Simulation summary

Compound  Case  Theory  Remark  BE(W 4f7/2) relative to the Fermi edge with single-line experimental calibration [eV]  W 4f7/2 CLS relative to the substrate component [eV]  Initial-state part of BE(W 4f7/2) − BE(substrate W 4f7/2) [eV]  Screening component of the substrate-referenced tungsten 4f7/2 binding-energy shift [eV]
uncovered (110) face of tungsten  surface W atom (bonded to 10 W, and to C of the adsorbate; level with the adsorbate-free surface's top heavy atom; one of 2 alike) beside reacted HfCp2Me2 (split into C10H10Hf (on W) and 2 × CH3 (on W)), coverage 0.88 per nm²  r2SCAN ΔSCF on r2SCAN+rVV10 geometries  its lab check passed, but had no case like this; other products may be lower  31.15  -0.24  -0.12  -0.12